First-principles data

At the r²SCAN+SOC level, the (111) surface of RhPt3 (Pm-3m) (9.0 Å film) (remark: doubtful) shows a DOS near EF (about ±0.2 eV) of 1.716 states/eV per atom.
At the r2SCAN meta-GGA level, the (101) Hf₄FePt surface (P4/mcc) (6.3-Å-thick slab) shows a DOS near EF (about ±0.2 eV) of 0.962 states/eV per atom.
At the BEEF-vdW level, a film, in (110) orientation, of K₂NaZnF₆ (~9 Å thick) shows a DOS near EF (about ±0.2 eV) of 0.804 states/eV per atom.
According to HSEsol, the (11-20) surface of Mn4NiAuN2 (P-6m2) (5.6 Å film) has a DOS near EF (about ±0.2 eV) of 0.250 states/eV per atom, a spin polarisation in the vicinity of the Fermi level of -16.28 % and a maximum spin magnetic moment on a single atom of 3.629 Bohr magnetons.
According to v2-sregTM, Ni₃CuAl₂ (P4/mmm) has a DOS near EF (about ±0.2 eV) of 0.509 states/eV per atom.
At the DFT (PBEsol) level, the (0001) Fe₃Pt surface (P6₃/mmc) (19.2-Å-thick slab) shows a DOS near EF (about ±0.2 eV) of 1.202 states/eV per atom, a spin polarisation in the vicinity of the Fermi level of -44.16 % and a maximum spin magnetic moment on a single atom of 2.822 Bohr magnetons.
At the BEEF-vdW level, V5Al (Cmmm) shows a DOS near EF (about ±0.2 eV) of 1.018 states/eV per atom.
According to WC, the (100) surface of MoCoNi2 (I4/mmm) (8.7 Å film) has a DOS near EF (about ±0.2 eV) of 1.167 states/eV per atom.